First-principles data

Calculations on an ordered monolayer of the alkyne C8H6 (R-C≡CH → RCC* + ½ H2, R = phenyl) on pristine (111) facet of Ni (areal density 3.85 nm⁻², 2-molecule supercell) with rev-vdW-DF2 (remark: not checked against measurements; uncertain by about 0.2 μB) yield a Δμ_spin of the ferromagnetic slab (coated − uncoated) of -1.5 μB per molecule. With rev-vdW-DF2, we obtain for an ordered monolayer of the alkyne C8H6 (R-C≡CH → RCC* + ½ H2, R = phenyl) on pristine (0001) facet of Co (areal density 3.81 nm⁻², 2-molecule supercell) (remark: not checked against measurements; uncertain by about 0.2 μB) a Δμ_spin of the ferromagnetic slab (coated − uncoated) of -1.6 μB per molecule.